Simulation summary

* N at the symmetric Σ9 (114)[1-10] tilt GB in Rh (fcc), interstitial solute, N/A = 3.26 nm⁻²: r²SCAN minimum N-Rh distance 1.91 Å, net Bader charge of the N solute atom -0.78 e, normal expansion relative to the clean grain boundary 0.27 Å